{"formula": "monoclinic zirconium(IV) oxide", "sg": "P2_1/c, No. 14", "case": "Ti-on-Zr substitution, charge +1, spin 1/2, about C1 symmetry, nucleus: Zr with 7 O at 2.04 to 2.26 Å, 2.26 Å from the atom with the most spin", "xc": "PBEsol on HSE06 geometries", "remark": "hardly checked against measurements for such a metal; a lower, rearranged state exists; the isotropic part is numerically unsure by about 3 MHz; the isotropic part lacks core polarization", "isotropic ⁹¹Zr hyperfine coupling a [MHz]": 5.77}